DFT results

harmonic transition-state theory on rev-vdW-DF2 run on the reaction P2* → 2 P* on Al/Rh-terminated RhAl(110) (remark: this method missed its lab check on barriers) finished: log10(k_rev/s⁻¹) at 300 °C, per site at unit coverages = 8.1
harmonic transition-state theory on RPBE//rev-vdW-DF2 run on surface reaction AlH(N(CH3)2)(ads) → Al(N(CH3)2)(ads) + H(ads) on CoAl(110) with Al/Co termination finished: log10(k_rev/s⁻¹) at 300 °C, per site at unit coverages = 11.8
harmonic transition-state theory on r²SCAN+rVV10//rev-vdW-DF2 run on conversion of adsorbed WBr5 and adsorbed SiCl3 into adsorbed WBr4 and adsorbed SiBrCl3 on Si-terminated tetragonal WSi2(112) (remark: the same calculation in rev-vdW-DF2 missed its lab check on barriers; the surface itself rearranges; further bonds break past the saddle) finished: log10(k_rev/s⁻¹) at 300 °C, per site at unit coverages = 10.9
harmonic transition-state theory on RPBE//rev-vdW-DF2 run on SiClI(ads) → SiI(ads) + Cl(ads) on Ni-terminated δ-Ni2Si(100) (axes b < a < c) (remark: a bond is so stretched that an adsorbate may be little more than its pieces) finished: log10(k_rev/s⁻¹) at 300 °C, per site at unit coverages = 8.8
harmonic transition-state theory on RPBE//rev-vdW-DF2 run on the reaction Ni(Cp)* → Ni* + (Cp)* on Al/Ni-terminated NiAl(110) precovered with 12.8 Al per nm², 0.94 nm² cell (remark: the surface itself rearranges; the barrier may be too high, as the path starts above the reactants' lowest state; the saddle is mainly another motion than the bond's breaking) finished: log10(k_rev/s⁻¹) at 300 °C, per site at unit coverages = 0.4
harmonic transition-state theory on optB88-vdW//rev-vdW-DF2 run on H2O* + Cl* → HCl* + OH* on Si-terminated RhSi(011) (MnP-type, b < a < c) (remark: the same calculation in rev-vdW-DF2 missed its lab check on barriers) finished: log10(k_rev/s⁻¹) at 300 °C, per site at unit coverages = 11.2
harmonic transition-state theory on r²SCAN+rVV10//rev-vdW-DF2 run on the reaction SiCl3N(C(CH3)(NCH3))(CH3)* → Me-amd* + SiCl3* on Si-terminated CoSi2(111), Me-amd: N,N'-dimethylacetamidinate (remark: the same calculation in rev-vdW-DF2 missed its lab check on barriers; only an estimate, as no saddle converged) finished: log10(k_rev/s⁻¹) at 300 °C, per site at unit coverages = -7.5, log10 of the reaction probability per gas-surface collision at 300 °C = -7.2
harmonic transition-state theory on r²SCAN+rVV10//rev-vdW-DF2 run on the reaction Mo(NH2)Br4* → Mo(NH)Br4* + H* on Mo/N-terminated β-Mo2N(001) (remark: the same calculation in rev-vdW-DF2 missed its lab check on barriers) finished: log10(k_rev/s⁻¹) at 300 °C, per site at unit coverages = 1.0
harmonic transition-state theory on r²SCAN+rVV10//rev-vdW-DF2 run on CCCC* dissociation into CCC* and C* on the Si-terminated TaSi2(10-12) surface (remark: the same calculation in rev-vdW-DF2 missed its lab check on barriers; the surface itself rearranges; a lower minimum than the products' lies just after the saddle) finished: log10(k_rev/s⁻¹) at 300 °C, per site at unit coverages = 2.4
harmonic transition-state theory on optB88-vdW//rev-vdW-DF2 run on reaction Mo(CH3C(CH2)(CH3)N)((CH3)3CN)(N(CH3)2)2* → Mo((CH3)3CN)(N(CH3)2)2* + CH3C(CH2)(CH3)N* on Si-terminated tetragonal MoSi2(112) (remark: the same calculation in rev-vdW-DF2 missed its lab check on barriers; the surface itself rearranges; the barrier may be far too high, as the path may not begin at the reactant's lowest pose) finished: log10(k_rev/s⁻¹) at 300 °C, per site at unit coverages = -15.5
harmonic transition-state theory on optB88-vdW//rev-vdW-DF2 run on reaction Ti(N(CH3)2)2(Cp)* → Ti(N(CH3)2)2* + (Cp)* on Si-terminated C54-TiSi2(111) (remark: the same calculation in rev-vdW-DF2 missed its lab check on barriers; the surface itself rearranges; the barrier may be too low, as DFT didn't follow the whole path; DFT didn't follow the whole path) finished: log10(k_rev/s⁻¹) at 300 °C, per site at unit coverages = 4.9
harmonic transition-state theory on RPBE//rev-vdW-DF2 run on dissociation of adsorbed SiClI into adsorbed SiCl and I on the Ni/Si-terminated NiSi(111) surface (remark: the saddle has no imaginary mode on a rigid slab; the surface itself rearranges; the barrier may be too low, as DFT didn't follow the whole path) finished: log10(k_rev/s⁻¹) at 300 °C, per site at unit coverages = 4.1
harmonic transition-state theory on optB88-vdW//rev-vdW-DF2 run on dissociation of adsorbed SiHI into adsorbed SiI and H on the Co/Si-terminated CoSi(100) surface (remark: the same calculation in rev-vdW-DF2 missed its lab check on barriers) finished: log10(k_rev/s⁻¹) at 300 °C, per site at unit coverages = 12.5
harmonic transition-state theory on r²SCAN+rVV10//rev-vdW-DF2 run on CH3N(CH3)CH2C(CH3)(O)O* → CH3N(CH3)CH2C(CH3)O* + O* on Cu(111) (remark: the same calculation in rev-vdW-DF2 missed its lab check on barriers; a lower minimum than the products' lies just after the saddle) finished: log10(k_rev/s⁻¹) at 300 °C, per site at unit coverages = 12.5
harmonic transition-state theory on optB88-vdW//rev-vdW-DF2 run on elementary step Si2H6_ad → 2 SiH3_ad on Ru(0001) with a Si precoverage of 11.8 × 10¹⁴ atoms/cm², simulation cell of 1.02 nm² in the surface plane (remark: the same calculation in rev-vdW-DF2 missed its lab check on clean surfaces' barriers; the surface itself rearranges; the layer rearranges into a lower form than its reference; the layer has a lower arrangement that the search missed; a lower path, on which other bonds change too, may exist) finished: log10(k_rev/s⁻¹) at 300 °C, per site at unit coverages = -9.1
harmonic transition-state theory on optB88-vdW//rev-vdW-DF2 run on surface step TiCl* + H* → Ti* + HCl* over Al-terminated Al3Ti(110) (remark: the same calculation in rev-vdW-DF2 missed its lab check on barriers) finished: log10(k_rev/s⁻¹) at 300 °C, per site at unit coverages = 11.9
harmonic transition-state theory on RPBE//rev-vdW-DF2 run on elementary step Al(CH3CH(CH2)CH3)2* + TaI5* → Al(CH3CH(CH2)CH3)2I* + TaI4* over Al3Ta(110) with Al termination (remark: close to its periodic image, so may depend on the cell's size) finished: log10(k_rev/s⁻¹) at 300 °C, per site at unit coverages = -1.3
harmonic transition-state theory on RPBE//rev-vdW-DF2 run on SiH3Cl* → SiH3* + Cl* on the Si-terminated NiSi2(111) surface finished: log10(k_rev/s⁻¹) at 300 °C, per site at unit coverages = -1.5, log10 of the reaction probability per gas-surface collision at 300 °C = -11.6
harmonic transition-state theory on optB88-vdW//rev-vdW-DF2 run on reaction Cu(dmap)* → Cu* + dmap* on Al-terminated θ-CuAl2(001), dmap: 1-dimethylamino-2-propoxide (remark: the same calculation in rev-vdW-DF2 missed its lab check on barriers; the surface itself rearranges; the saddle has no imaginary mode on a rigid slab) finished: log10(k_rev/s⁻¹) at 300 °C, per site at unit coverages = 7.9
harmonic transition-state theory on RPBE//rev-vdW-DF2 run on the reaction SiH* → H* + Si* on Rh(211) precovered with 20.6 Si per nm², 1.07 nm² cell (remark: the surface itself rearranges; the layer rearranges into a lower form than its reference; an adsorbed state may be short-lived; the layer has a lower arrangement that the search missed; the barrier may be too high, as the path starts above the reactants' lowest state; counts from the reactant's rearranged layer; the top may be too high, as its layer is in a higher form than the reactant's; a lower path, on which other bonds change too, may exist) finished: log10(k_rev/s⁻¹) at 300 °C, per site at unit coverages = 3.2
harmonic transition-state theory on r²SCAN+rVV10//rev-vdW-DF2 run on MoF6* → MoF5* + F* on Mo(110) (remark: the same calculation in rev-vdW-DF2 missed its lab check on barriers; the saddle is mainly another motion than the bond's breaking) finished: log10(k_rev/s⁻¹) at 300 °C, per site at unit coverages = -7.8, log10 of the reaction probability per gas-surface collision at 300 °C = 0.0
harmonic transition-state theory on r²SCAN+rVV10//rev-vdW-DF2 run on the reaction H2* + Br* → HBr* + H* on N-terminated ε-TaN(10-11) (remark: the same calculation in rev-vdW-DF2 missed its lab check on barriers; the barrier may be too low, as DFT didn't follow the whole path; a reactant or product has no intact minimum) finished: log10(k_rev/s⁻¹) at 300 °C, per site at unit coverages = 2.4
harmonic transition-state theory on RPBE//rev-vdW-DF2 run on hfac ligand transfer from BH2OC(CF3)(CHC(CF3)(O))* to the Ir(211) surface to give BH2*, hfac: hexafluoroacetylacetonate (remark: a lower path, on which other bonds change too, may exist; the barrier may be far too high, as the path may not begin at the reactant's lowest pose; further bonds break past the saddle) finished: log10(k_rev/s⁻¹) at 300 °C, per site at unit coverages = 3.8, log10 of the reaction probability per gas-surface collision at 300 °C = -1.5
harmonic transition-state theory on rev-vdW-DF2 run on CCCC* → 2 C2* step on a slab of RuSi(110) (CsCl prototype) terminated by Ru/Si (remark: this method missed its lab check on barriers) finished: log10(k_rev/s⁻¹) at 300 °C, per site at unit coverages = 5.1
harmonic transition-state theory on RPBE//rev-vdW-DF2 run on reaction Pt(CH3)(Cp)* → Pt(Cp)* + CH3* on Si-terminated PtSi(011) (axes b < a < c) (remark: the saddle is mainly another motion than the bond's breaking) finished: log10(k_rev/s⁻¹) at 300 °C, per site at unit coverages = -1.0
harmonic transition-state theory on RPBE//rev-vdW-DF2 run on the reaction Ti(Cp)* + H* → Ti* + CpH* on N/Ti-terminated TiN(100) finished: log10(k_rev/s⁻¹) at 300 °C, per site at unit coverages = 12.5
harmonic transition-state theory on RPBE//rev-vdW-DF2 run on the reaction CO2* → CO* + O* on Si-terminated NbSi2(10-12) (remark: the surface itself rearranges) finished: log10(k_rev/s⁻¹) at 300 °C, per site at unit coverages = -4.1
harmonic transition-state theory on optB88-vdW//rev-vdW-DF2 run on the reaction CH3O* → CH3* + O* on Al-terminated γ-TiAl(110) (remark: the same calculation in rev-vdW-DF2 missed its lab check on barriers; the program warned about an electronic state; a lower minimum than the products' lies just after the saddle) finished: log10(k_rev/s⁻¹) at 300 °C, per site at unit coverages = -7.8
harmonic transition-state theory on rev-vdW-DF2 run on reaction AlH(acac)* → Al(acac)* + H* on Al/Ir-terminated IrAl(110), acac: acetylacetonate (remark: this method missed its lab check on barriers) finished: log10(k_rev/s⁻¹) at 300 °C, per site at unit coverages = 11.2